Simulation summary

With r2SCAN, we obtain for orthorhombic Sc4W3S (Cmmm) a density of states within about 0.2 eV of the Fermi level of 0.684 states/eV per atom.
Calculations on monoclinic Co2Fe2Ni3 (Cm) (constrained to the Co2Pd2Ni3 lattice) with BEEF-vdW yield a density of states within about 0.2 eV of the Fermi level of 1.161 states/eV per atom, a spin polarisation near the Fermi level of -72.57 % and a largest spin moment on one atom of 2.797 μB.
Calculations on rhombohedral CuZr (R-3m) with r2SCAN yield a density of states within about 0.2 eV of the Fermi level of 1.016 states/eV per atom and a mean Fermi velocity of 4.122 10⁵ m/s.
Calculations on rhombohedral In2Al3N3P2 (R3m) (+1.5% uniaxial deformation along [0001]) with r2SCAN yield a density of states within about 0.2 eV of the Fermi level of 0.072 states/eV per atom, an energy relative to the unstrained cell of 2.532 meV/atom and a uniaxial stress, positive in tension of 3.482 GPa.
Calculations on tetragonal MnPd3Zn4 (P4/mmm) ((001) biaxial strain, ε = -1%) with PBEsol yield a density of states within about 0.2 eV of the Fermi level of 0.428 states/eV per atom, a spin polarisation near the Fermi level of -10.94 %, a largest spin moment on one atom of 2.840 μB, an energy relative to the unstrained cell of 0.650 meV/atom and a mean in-plane stress, positive in tension of -0.397 GPa.
With r2SCAN, we obtain for orthorhombic RuCu5 (Cmmm) (at 5 GPa) a density of states within about 0.2 eV of the Fermi level of 0.759 states/eV per atom, a shear modulus (Hill average) of 57.93 GPa, a Young's modulus (Hill average) of 159.1 GPa, a Poisson's ratio (Hill average) of 0.373, a longitudinal speed of sound in a polycrystal of 5.352 km/s and a transverse speed of sound in a polycrystal of 2.409 km/s.
With OFR2, we obtain for hexagonal V4AuAlB2 (P-6m2) (constrained to the V4AuAlC2 lattice) a density of states within about 0.2 eV of the Fermi level of 0.429 states/eV per atom.
Calculations on trigonal VTa2TiN4 (P3m1) (constrained to the VRu2TiN4 lattice) with PBEsol yield a density of states within about 0.2 eV of the Fermi level of 0.417 states/eV per atom.
Calculations on tetragonal LaZnAl2Sn (I4mm) with vdW-DF-C09 yield a density of states within about 0.2 eV of the Fermi level of 0.505 states/eV per atom.
With HSE06, we obtain for IrCoAl2 (P4/mmm) (+3% biaxial strain in the (001) plane) a density of states within about 0.2 eV of the Fermi level of 0.193 states/eV per atom, a spin polarisation near the Fermi level of 1.76 % and a largest spin moment on one atom of 1.081 μB.
Calculations on In4BAs4Sb (R3m) with PBEsol yield a density of states within about 0.2 eV of the Fermi level of 0.100 states/eV per atom.
With vdW-DF-C09, we obtain for tetragonal Ti5MoRu4 (P4/mmm) a density of states within about 0.2 eV of the Fermi level of 0.546 states/eV per atom.